1. V_O near the m-HfO2(001)/a-SiO2 interface, 0.5 Å into the monoclinic HfO2 from interface 2, at a site bonded to 2 Hf + 1 Si: HSE06 hybrid DFT (remark: one site in one model; includes a wider rearrangement of the stack; this method missed its lab check) disproportionation energy U_eff for 2 D^q → D^(q+1) + D^(q−1), q = +1 0.14 eV, disproportionation energy U_eff for 2 D^q → D^(q+1) + D^(q−1), q = 0 1.85 eV
2. amorphous Si3N4 film surface with NH2 and NH site densities of 4.3 and 4.3 nm⁻², respectively, RuO4 adsorbed on a full inhibitor layer of butylamine (bound by BuNH2 → C4H11N*; 1.7 per nm²), 1.16 nm² cell: transition-state theory on r²SCAN+rVV10 (remark: not checked against measurements; one patch of a glass that a learned potential made; the adsorbed precursor is ionized, so this holds only at about one per cell; the slab has a lower form; with estimated vibrations) Arrhenius Ea for molecular desorption at 250 °C 1.15 eV, log10 A (s⁻¹), molecular desorption, 250 °C 15.4, common logarithm of k_des in s⁻¹ for the molecularly adsorbed species leaving intact at 150 °C 1.7, common logarithm of k_des in s⁻¹ for the molecularly adsorbed species leaving intact at 250 °C 4.3, common logarithm of k_des in s⁻¹ for the molecularly adsorbed species leaving intact at 350 °C 6.1
3. Hf(NEtMe)4 adsorbed on fluorinated wurtzite ZnO(10-10), with 11.9 F per nm², coverage 0.50 per nm², intact: r²SCAN+rVV10 (remark: the surface is metastable, as it has a lower form; a bond of the surface opens) net Bader charge of the adsorbate 0.44 e, adsorption-induced vacuum level shift -1.53 eV
4. bare TiN (100) substrate, C atom (bonded to H, 2 C and Zr; one of 5 alike) of intact adsorbed ZrCp(NMe2)3, coverage 0.86 per nm²: RPBE ΔSCF on r²SCAN+rVV10 geometries (remark: its lab check passed, but had no case like this; the hole is probably overscreened in this small cell; a charge-transfer final state, so the main line may lie higher) C 1s core-level binding energy relative to EF (calibrated against one experimental peak) 285.31 eV
5. the aqueous oxidation of the Si-As bond of SiH2(OH)-AsH2 (a cluster model of arsenic-doped silicon) by peracetic acid, 3 further explicit waters, etchant at 1 mol/L, multistep oxidation: ωB97M-V/C-PCM//B3LYP-D4 (remark: this method missed its lab check; the change with temperature is unreliable; B3LYP-D4 and ωB97M-V disagree, so the saddle may be misplaced) log10 of the Eyring rate constant per bond (s⁻¹) at 80 °C and 1 M etchant -3.0
6. methylated amorphous SiO2 (a model of SiOCH), with 2.8 Si-CH3 and 1.4 OH per nm², RuO4 adsorbed on a full inhibitor layer of acetic acid (bound by AcOH + OH* → C2H3O2* + H2O; 0.7 per nm²), 1.45 nm² cell: ωB97M-V//r²SCAN+rVV10 (remark: not checked against measurements; one patch of a glass that a learned potential made; the slab may have a lower form) molecular E_ads, negative for exothermic adsorption -0.60 eV
7. bare monoclinic HfO2(001), etch step CHF3(g) → CHF2 (on 1 Hf and 1 O) + F (on 2 Hf) (CHF3 breaking its C-F bond), 1.06 nm² cell: ωB97M-V//r²SCAN+rVV10 (remark: not checked against measurements; the surface is metastable, as it has a lower form) Ea from the adsorbed state 0.78 eV, relative energy of the transition state, with the separated reactants as zero 0.11 eV, Ea,rev 3.40 eV, overall barrier height, max(Ej − Ei) for state j after state i 0.78 eV
8. Ru2Al3 [I4/mmm]: TASK (remark: not checked against measurements) total Fermi surface area, summed over both spins 17.9 Å⁻², average Fermi velocity 7.29 ×10⁵ m/s, electronic density of states at the Fermi energy, N(EF) 0.212 states/(eV atom)
9. amorphous-phase InGaZnO4, Zn atom (bonded to 3 O and 1 H; to 4 O without the defect; 1.71 Å from the defect) at an O vacancy holding one H (charge +1; as H on metal; the missing O was bonded to 1 Ga and 3 Zn; nearest metals Zn at 1.8 Å, Zn at 1.9 Å, Zn at 2.6 Å, Ga at 3.0 Å and In at 3.4 Å): r2SCAN meta-GGA (remark: not checked against measurements; a learned potential made the glass; without the cell's charged background, about 0.2 eV higher per unit of positive charge; with the core hole its sign may differ) initial-state Zn 1s core-level shift (CLS) from the mean Zn binding energy in the defect-free film 0.83 eV, Zn 1s BE shift (initial state only, same atom, defective minus pristine) 0.68 eV
10. [Bi(C2H6O7P2)(H2O)6]⁺(aq), dodecahedral, singlet, ligand bound by 2 phosphoryl O, protonated at alcohol O and phosphoryl O ×2; ligand, in any protonation state: 1-hydroxyethane-1,1-diphosphonate: ωB97M-V/SMD//B3LYP-D4 with no outer waters HOMO energy -10.071 eV, LUMO eigenvalue (state may have diffuse character) 0.511 eV, continuum solvation free energy ΔG_solv -537.1 kJ/mol, total dipole moment (COM origin) 28.95 D
11. the aqueous cleavage of the Ge-Si bond of Ge(SiH3)F2-SiH3 (a cluster model of SiGe) by water, 3 further explicit waters, in pure water, direct path with no adduct: LC-ωPBE-D3(BJ)/SMD//B3LYP-D4 (remark: this method missed its lab check; ωB97M-V's barriers for Ge and SiGe are far above those from measured etch rates) Gibbs free energy barrier at 25 °C (largest rise from the reactants or any preceding minimum) 170.6 kJ/mol, common logarithm of the transition-state theory (TST) rate per bond per second in pure water at 25 °C -17.1
12. monoclinic (P21/c) Hf0.5Zr0.5O2 with Mg on 9.38% of the cation sites and compensating vacancies on 4.69% of the O sites, stress-free, one quasi-random Zr15Hf14Mg3O61 cell: r²SCAN+rVV10 (remark: not checked against measurements) calculated band gap (counting any defect levels) 4.15 eV
13. zinc-blende Si0.5Ge0.5 [F-43m], pair made of B replacing Si and a Si-site vacancy, an ordered alloy, charge 0, spin 1/2, about Cs symmetry, nucleus: Ge with 3 Si at 2.40 to 2.41 Å, with the most spin: DD-PBE0 on HSE06 geometries net spin within the atom's Voronoi cell 0.348 electrons
14. gas-phase dissociation PH(iPr) → P(iPr) + H: CCSD(T)//ωB97X-D3(BJ) (remark: not checked against measurements) BDE at 0 K 3.20 eV
15. amorphous In-Ga oxide (In:Ga = 1:2), Ga atom (neighbours O at 1.88, 1.90, 1.94 and 2.13 Å; nearest metal In at 3.00 Å; 1.93 Å from the defect) at an O vacancy (charge +1; the missing O was bonded to 1 In and 2 Ga; nearest metals Ga at 1.5 Å, Ga at 1.9 Å, In at 2.4 Å, Ga at 3.5 Å and Ga at 3.5 Å): LAK on r²SCAN geometries (remark: not checked against measurements; a learned potential made the glass; the isotropic part lacks core polarization; this form is never the stable one in HSE06) isotropic hyperfine coupling a_iso of gallium-69 471 MHz, ⁶⁹Ga hyperfine tensor principal component with the smallest absolute value 437 MHz, gallium-69 principal hyperfine parameter A of intermediate magnitude 438 MHz, principal ⁶⁹Ga hyperfine coupling constant of largest magnitude 538 MHz
16. the gas-phase dissociation NbOBr3⁺ → NbOBr2⁺ + Br: ωB97M-V//ωB97X-D3(BJ) (remark: not checked against measurements) reaction energy for dissociation at 0 K 1.53 eV
17. gaseous Co(EtCp)⁻, quartet, anion of: (ethylcyclopentadienyl)cobalt: ωB97X-D3(BJ) E_ZPE 3.769 eV
18. Σ5 (210)[001] symmetric tilt grain boundary in bcc Mo: r2SCAN meta-GGA distance from the centre of the largest interstitial void to the nearest atomic nucleus 2.07 Å
19. p(2×2) asymmetric-dimer reconstruction of clean Si(100), C atom (bonded to H and 2 C; one of 3 alike) of intact adsorbed pyridine, coverage 0.85 per nm²: r²SCAN ΔSCF on r²SCAN+rVV10 geometries (remark: not checked against measurements; less sure, as electrons probably drifted into a level that the hole pulls down) core-level C 1s binding-energy shift (relative to C bonded to H and 2 C in gaseous pyridine, 1.39 and 1.39 Å from its heavy neighbours) -0.20 eV, final-state (screening) part of the C 1s shift (relative to C bonded to H and 2 C in gaseous pyridine, 1.39 and 1.39 Å from its heavy neighbours) -2.14 eV
20. Cu2O(100) slab with 5.6 bridge-bonded OH per nm² (native Cu oxide model), reaction O-H* + WCl5 → O-WCl4* + HCl, 1.43 nm² cell, gas at 10 Pa: transition-state theory on optB88-vdW//r²SCAN+rVV10 (remark: not checked against measurements; a lower, reacted state exists; with estimated vibrations) Ea for desorption of the gaseous product (Arrhenius, 250 °C) 0.34 eV, log10 k_des (k_des in s⁻¹) for the gaseous product at 250 °C 11.6
21. zinc-blende GaAs [F-43m], O on As's site next to a vacancy of Ga, charge 0, spin 1, about Cs symmetry, nucleus: As with 4 Ga at 2.45 to 2.47 Å, 4.09 Å from the atom with the most spin, mean of 2 alike: PBEsol on HSE06 geometries (remark: the isotropic part lacks core polarization; in a test radical the isotropic part was over 25% off the all-electron value) A_iso(⁷⁵As) 6.14 MHz, axial hyperfine interaction parameter b for ⁷⁵As (where A∥ = a + 2b) 6.88 MHz
22. gaseous CI3⁺, singlet, cation of: triiodomethyl radical: ωB97X-D3(BJ) centre-to-ligand C–I distance 2.001 Å, iodine–carbon–iodine angle 120 deg
23. Cl on O's site in amorphous In-Ga-Zn oxide (In:Ga:Zn = 2:3:1), charge +1, as a chloride ion, with Cl bonded to Ga at 2.33 Å, In at 2.48 Å: r2SCAN meta-GGA (remark: a learned potential made the glass) highest harmonic wavenumber of the defect with the host atoms frozen 325 cm^-1, Bader partial charge on that chlorine -0.64 e
24. gas-phase TiF4(AsH3) fragmentation yielding TiF4 and AsH3: PBE0-D3(BJ)//ωB97X-D3(BJ) (remark: not checked against measurements) BDE at 0 K 0.14 eV